Calculated properties

C2 Si1 Zr1 (space group #8), ε_[001] = -2%, uniaxial by DFT-PBE => lattice constant a 27.29 Å, lattice constant b 3.264 Å, lattice constant c 5.451 Å, density 4.902 g/cm³, mean distance to the nearest neighbour 1.986 Å, shortest distance from Si to its first shell of neighbours 1.799 Å
C2 Pb1 Ti4 Zn1 (space group #187) by vdW-DF2 => computed band gap 0.00 eV
In6 N8 Si1 Zn1 (space group #6) by MACE-MPA-0+D3(BJ) (machine-learned potential) => shear modulus (Hill average) 47.75 GPa, Young's modulus (Hill average) 125.9 GPa, Poisson's ratio (Hill average) 0.319, longitudinal speed of sound in a polycrystal 5.316 km/s, transverse speed of sound in a polycrystal 2.743 km/s, elastic Debye temperature 373.9 K
LaH3 (space group Fm-3m), -1% uniaxial strain along [110] by MACE-MPA-0 (machine-learned potential) (remark: without LO-TO splitting) => highest zone-center phonon frequency 965 cm⁻¹
O4 Sn1 Ti1 (space group #30) by r2SCAN0 => computed smallest direct gap 5.730 eV
Hf1 Mn2 O4 (space group #91) by PBE+U => volume 13.0 Å³ per atom
Ca1 Co2 Se4 (space group #227) by PET-OMAD-S (machine-learned potential) => shear modulus (Hill average) 18.28 GPa, Young's modulus (Hill average) 50.90 GPa, elastic constant C11 99.39 GPa, elastic constant C12 68.03 GPa, elastic constant C44 20.26 GPa, Poisson's ratio (Hill average) 0.392
ordered WSe₁.₅Te₀.₅ (space group #164) by PBE+D3(BJ) => density 9.695 g/cm³, mean distance to the nearest neighbour 2.571 Å, lattice constant a 3.333 Å, lattice constant c 26.07 Å
NiI2, sheet by DFT-PBE (remark: without LO-TO splitting) => highest zone-center phonon frequency 165 cm⁻¹
Cu1 H2 Li1 (space group #166), initial space group C2/m by MACE-MPA-0 (machine-learned potential) => elastic Debye temperature 378.6 K
ordered AlP₀.₇₅As₀.₂₅ (space group #8) by DFT-r2SCAN (remark: doubtful) => mean electron effective mass 0.32 electron masses
Cu1 Mg1 O6 Zn4 (space group #156), (0001) in-plane biaxial strain of -1.5% by DFT-PBE => largest spin moment on one atom 0.299 μB, energy relative to the unstrained cell 3.693 meV/atom, mean in-plane stress, positive in tension -3.161 GPa
Co3 Fe2 Ni3 (space group #69), ε_[010] = -3%, uniaxial by PET-OMat-S (machine-learned potential) => energy relative to the unstrained cell 3.317 meV/atom, uniaxial stress, positive in tension -3.076 GPa
Al1 Nb6 P1 (space group #200) by DFT-PBEsol => density 7.840 g/cm³, mean distance to the nearest neighbour 2.581 Å, lattice constant a 5.070 Å, mean distance from the P site to its 12 nearest neighbours 2.826 Å
KLiTaNbO6 (space group R3) by DFT-HSE06 => computed smallest direct gap 4.089 eV
Pb6 S1 Se5 (space group #12), at 2 gigapascals by GFN1-xTB (tight binding) => volume 25.0 Å³ per atom
C2 Si1 Ti1 (space group #156), +2% equibiaxial strain in (0001), other strain components zero by DFT-HSE06 => computed band gap 1.94 eV
B2 Fe1 Ni1 (space group #38), (001) in-plane biaxial strain of -2.4% by DFT-PBE => lattice constant a 2.923 Å, lattice constant b 2.844 Å, lattice constant c 7.496 Å, density 7.257 g/cm³, mean distance to the nearest neighbour 1.958 Å, shortest distance from Fe to its first shell of neighbours 2.107 Å
O4 Ti1 W1 (space group #65) by MACE-MPA-0 (machine-learned potential) (remark: doubtful: it relaxed to a cell whose proportions differ from the given one's by over 8%) => volume 11.6 Å³ per atom
Nb3 O8 W1 (space group #10) by DFT-PBE => density of states within about 0.4 eV of the Fermi level 0.439 states/eV per atom
B2 N1 P1 (space group #187) by rev-vdW-DF2 (remark: without LO-TO splitting) => highest zone-center phonon frequency 1332 cm⁻¹
Na1 P1 Se2 (space group #12) by HSE06@PBE => computed smallest direct gap 1.359 eV
Ge1 Hf1 Pd1 (space group #129) by DFT-PBE => volume 18.5 Å³ per atom
O5 Ta2 (space group #55), (001) in-plane biaxial strain of -1% by DFT-PBEsol (remark: without LO-TO splitting) => highest zone-center phonon frequency 1018 cm⁻¹